First-principles data

Q: What does LAK on r²SCAN geometries give for an O atom (bonded to 2 Ga and 2 Zn; 3.43 Å from the defect) at interstitial H (charge -1; as a hydroxyl; nearest metals Ga at 2.4 Å, Ga at 2.5 Å, Zn at 2.5 Å, Ga at 2.6 Å and In at 2.7 Å) in a-InGaZnO4 (cooling rate 3 K/ps) (remark: such values missed their lab check; a learned potential made the glass; metals trap two of the electrons, and in HSE06 such forms are almost never as stable as charge +1; includes a lasting rearrangement of the glass; the sign means little, as η is near 1)?
A: The ¹⁷O quadrupolar coupling constant C_Q is 2.40 MHz.

Q: What does r²SCAN give for an O atom (bonded to 1 In, 1 Ga and 2 Zn; 2.86 Å from the defect) at an O vacancy holding two H (charge +2; as one H on metal and a hydroxyl; the missing O was bonded to 3 In and 1 Ga; nearest metals Ga at 1.7 Å, In at 2.3 Å, In at 2.6 Å, In at 2.9 Å and In at 3.3 Å) in a-In–Ga–Zn–O with cation ratio In:Ga:Zn = 3:1:1 (remark: such values missed their lab check; a learned potential made the glass)?
A: The ¹⁷O quadrupolar coupling constant C_Q is -2.44 MHz and the electric-field-gradient (EFG) asymmetry η is 0.80.

Task: estimate the r²SCAN with semicore states result for an O atom (bonded to 4 In at 2.12 to 2.20 Å) in amorphous In2O3 (defect-free, quenched sample 4) (remark: such values missed their lab check; a learned potential made the glass; the sign means little, as η is near 1).
Answer: ¹⁷O quadrupolar coupling constant C_Q -1.71 MHz

Task: estimate the LAK on r²SCAN geometries result for an O atom (bonded to 3 In and 1 Zn; 2.98 Å from the defect) at an O vacancy (charge +2; the missing O was bonded to 2 In, 1 Ga and 1 Zn; nearest metals Ga at 2.3 Å, In at 2.3 Å, In at 2.5 Å, Zn at 2.7 Å and In at 3.6 Å) in amorphous In-Ga-Zn oxide (In:Ga:Zn = 4:1:1) (remark: such values missed their lab check; a learned potential made the glass; includes a lasting rearrangement of the glass).
Answer: ¹⁷O quadrupolar coupling constant C_Q 3.14 MHz

Task: estimate the HSE06 on r²SCAN geometries result for an O atom (bonded to 2 In and 1 Ga; 2.56 Å from the defect) at an O vacancy holding one H (charge +1; as H on metal; the missing O was bonded to 1 In and 2 Ga; nearest metals Ga at 2.0 Å, In at 2.0 Å, Ga at 2.4 Å, Ga at 3.5 Å and Zn at 3.5 Å) in a-In–Ga–Zn–O with cation ratio In:Ga:Zn = 2:3:1 (remark: such values missed their lab check; a learned potential made the glass).
Answer: ¹⁷O quadrupolar coupling constant C_Q 4.92 MHz

Q: What does HSE06 on r²SCAN geometries give for an O atom (bonded to 2 In and 2 Ga; 3.14 Å from the defect) at interstitial H (charge +1; as a hydroxyl; nearest metals Ga at 2.5 Å, Ga at 2.6 Å, In at 2.7 Å, In at 3.0 Å and In at 3.0 Å) in a-InGaO (In:Ga = 1:1) (remark: such values missed their lab check; a learned potential made the glass)?
A: The ¹⁷O quadrupolar coupling constant C_Q is 2.54 MHz.

Task: estimate the r²SCAN result for an O atom (bonded to 3 In; 3.25 Å from the defect) at interstitial H (charge -1; as H on metal; nearest metals Zn at 1.7 Å, Zn at 1.7 Å, Ga at 2.8 Å, Zn at 3.0 Å and In at 3.1 Å) in a-In–Ga–Zn–O with cation ratio In:Ga:Zn = 5:1:6 (remark: such values missed their lab check; a learned potential made the glass; usually not the lowest form at this charge).
Answer: ¹⁷O quadrupolar coupling constant C_Q 5.11 MHz and electric-field-gradient (EFG) asymmetry η 0.38

Task: estimate the LAK on r²SCAN geometries result for an O atom (bonded to 1 Ga and 2 Zn; 3.22 Å from the defect) at an O vacancy holding two H (charge 0; as two H on metals; the missing O was bonded to 1 Ga and 3 Zn; nearest metals Ga at 1.8 Å, Zn at 2.0 Å, Zn at 2.2 Å, Zn at 2.2 Å and Ga at 3.0 Å) in a-In–Ga–Zn–O with cation ratio In:Ga:Zn = 1:3:2 (remark: such values missed their lab check; a learned potential made the glass).
Answer: ¹⁷O quadrupolar coupling constant C_Q 4.41 MHz

Q: What does r²SCAN give for an O atom (bonded to 3 In; 2.98 Å from the defect) at an O vacancy (charge 0; the missing O was bonded to 2 In and 1 Ga; nearest metals Ga at 1.6 Å, In at 1.8 Å, In at 1.9 Å, In at 3.1 Å and Ga at 3.3 Å) in amorphous In-Ga-Zn oxide (In:Ga:Zn = 4:2:3) (remark: such values missed their lab check; a learned potential made the glass)?
A: The ¹⁷O quadrupolar coupling constant C_Q is 4.46 MHz and the electric-field-gradient (EFG) asymmetry η is 0.40.

Q: What does r²SCAN give for an O atom (bonded to 2 In and 1 Ga; 2.91 Å from the defect) at an O vacancy holding one H (charge +1; as H on metal; the missing O was bonded to 2 In, 1 Ga and 1 Zn; nearest metals Ga at 1.9 Å, Zn at 2.5 Å, In at 2.7 Å, In at 3.1 Å and In at 3.6 Å) in a-In–Ga–Zn–O with cation ratio In:Ga:Zn = 3:2:1 (remark: such values missed their lab check; a learned potential made the glass)?
A: The ¹⁷O quadrupolar coupling constant C_Q is 5.13 MHz and the electric-field-gradient (EFG) asymmetry η is 0.20.

Task: estimate the HSE06 on r²SCAN geometries result for an O atom (bonded to 1 In and 3 Zn; 3.59 Å from the defect) at an O vacancy holding one H (charge +1; as H on metal; the missing O was bonded to 1 In, 1 Ga and 2 Zn; nearest metals Zn at 1.9 Å, Ga at 1.9 Å, In at 2.2 Å, Zn at 2.4 Å and In at 3.4 Å) in amorphous In-Ga-Zn oxide (In:Ga:Zn = 1:1:2) (remark: such values missed their lab check; a learned potential made the glass).
Answer: ¹⁷O quadrupolar coupling constant C_Q 1.78 MHz

Task: estimate the r²SCAN result for an O atom (bonded to 3 Ga at 1.85 to 2.15 Å) in amorphous Ga2O3 (defect-free, quenched sample 2) (remark: such values missed their lab check; a learned potential made the glass).
Answer: ¹⁷O quadrupolar coupling constant C_Q 6.47 MHz and electric-field-gradient (EFG) asymmetry η 0.45

Task: estimate the r²SCAN result for an O atom (bonded to 2 Ga and 1 Zn; 2.73 Å from the defect) (the higher in coupling of 2 such) at an O vacancy holding two H (charge 0; as two H on metals; the missing O was bonded to 2 Ga and 2 Zn; nearest metals Ga at 1.9 Å, Zn at 2.3 Å, Zn at 2.7 Å, Zn at 3.0 Å and Ga at 3.0 Å) in a-GaZnO (Ga:Zn = 1:1) (remark: such values missed their lab check; a learned potential made the glass).
Answer: ¹⁷O quadrupolar coupling constant C_Q 6.22 MHz and electric-field-gradient (EFG) asymmetry η 0.53

Task: estimate the r²SCAN result for an O atom (bonded to 2 In and 1 Zn; 3.96 Å from the defect) at an O vacancy holding two H (charge +2; as one H on metal and a hydroxyl; the missing O was bonded to 1 In, 1 Ga and 1 Zn; nearest metals Ga at 2.1 Å, Zn at 2.5 Å, In at 2.7 Å, Zn at 3.3 Å and Ga at 3.5 Å) in a-In–Ga–Zn–O with cation ratio In:Ga:Zn = 1:3:6 (remark: such values missed their lab check; a learned potential made the glass).
Answer: ¹⁷O quadrupolar coupling constant C_Q 4.92 MHz and electric-field-gradient (EFG) asymmetry η 0.88

Task: estimate the HSE06 on r²SCAN geometries result for an O atom (bonded to 3 In at 2.03 to 2.21 Å) in a-InGaO (In:Ga = 3:1) (non-defective cell, melt-quench realization 3) (remark: such values missed their lab check; a learned potential made the glass).
Answer: ¹⁷O quadrupolar coupling constant C_Q 4.61 MHz

Task: estimate the r²SCAN with semicore states result for an O atom (bonded to 1 In and 3 Zn at 1.95 to 2.12 Å) in a-In–Ga–Zn–O with cation ratio In:Ga:Zn = 2:1:2 (non-defective cell, melt-quench realization 4) (remark: such values missed their lab check; a learned potential made the glass).
Answer: ¹⁷O quadrupolar coupling constant C_Q 4.55 MHz